DFT results

compound & space group & theory & valence spin splitting [meV] & valence spin splitting coefficient α [eV Å] & conduction spin splitting [meV] & conduction spin splitting coefficient α [eV Å] \\
\hline
C20H30N8O8 & P-1 & r2SCAN + spin-orbit coupling & 0.00 & 0.00 & 0.00 & 0.00 \\